DFT results

Within rev-vdW-DF2, Ru(CH₂CHCHCH₂)* + O* → Ru(CH₂CHCCH₂)* + OH* on Ru(101̄5) (remark: this method missed its lab check) is found to have an activation barrier from reactants adsorbed at infinite separation of 2.05 eV.

Within rev-vdW-DF2, MoF₆* + Al* → MoF₅* + AlF* on Mo(110) (remark: this method missed its lab check; an adsorbed state has a lower form, perhaps behind a barrier; the barrier may be too low, as DFT didn't follow the whole path) is found to have an activation barrier from reactants adsorbed at infinite separation of 0.25 eV.

Ir(CH₂CHCHCH₂)* + O* → Ir* + CH₂CHCH(CH₂)O* on Ir(111) was studied in r²SCAN+rVV10//rev-vdW-DF2 (remark: the same calculation in rev-vdW-DF2 missed its lab check; the saddle is only one stage's, and another may be higher; a much lower path may exist; DFT didn't follow the whole path), where its activation barrier from reactants adsorbed at infinite separation equals 2.13 eV.

H transfer from HCOOH* to hfac* to form Hhfac* and HCOO* on the Cu(111) surface (Hhfac: hexafluoroacetylacetone (enol), hfac: hexafluoroacetylacetonate) was studied in optB88-vdW//rev-vdW-DF2 (remark: the same calculation in rev-vdW-DF2 missed its lab check), where its activation barrier from reactants adsorbed at infinite separation equals 0.08 eV.

Within RPBE//rev-vdW-DF2, Rh(CH₃CH(CH₂)CH₃)(CO)₂(ad) + H(ad) → Rh(CO)₂(ad) + CH₃CH(CH₃)CH₃(ad) (RhAl(110) slab, Al/Rh termination) is found to have an activation barrier from reactants adsorbed at infinite separation of 0.47 eV.

Within optB88-vdW//rev-vdW-DF2, the formation of Mo(NH₂)F* and HF* from Mo(NH₂)F₂* and H* on the (001) facet of β-Mo₂N terminated by both molybdenum and nitrogen (remark: the same calculation in rev-vdW-DF2 missed its lab check) is found to have an activation barrier from reactants adsorbed at infinite separation of 1.62 eV.

Ta(CH₃)₂* + H* → Ta(CH₃)* + CH₄* on the N-terminated ε-TaN(101̄1) surface was studied in RPBE//rev-vdW-DF2 (remark: the saddle is only one stage's, and another may be higher; DFT didn't follow the whole path), where its activation barrier from reactants adsorbed at infinite separation equals 1.72 eV.

Within r²SCAN+rVV10//rev-vdW-DF2, the reaction SiI* + H* → HI* + Si* on Si-terminated tetragonal MoSi2(112) (remark: the same calculation in rev-vdW-DF2 missed its lab check; the surface itself rearranges; only an estimate, as no saddle converged) is found to have an activation barrier from reactants adsorbed at infinite separation of 1.49 eV.